First-principles data

Compound, Space group, Functional, Result
Al5GaN6, "P31m, trigonal", PBE, transverse speed of sound in a polycrystal 5.641 km/s; elastic Debye temperature 842.1 K
W4CoCu, R-3m, PBEsol, magnetic moment 0.15 μB/atom